Simulation summary

HSE06 run on Hf1 O8 Si1 Zr2 (I-42m, no. 121) (remark: doubtful: it includes the strain energy of another functional's geometry) finished: energy of mixing from Zr3SiO8 and Hf3SiO8 in the I-42m structure = 0.812 meV/atom
MS0 run on Hf2 O8 Si1 Zr1 (I-4, no. 82) finished: energy of mixing from Zr3SiO8 and Hf3SiO8 in the I-42m structure = 1.148 meV/atom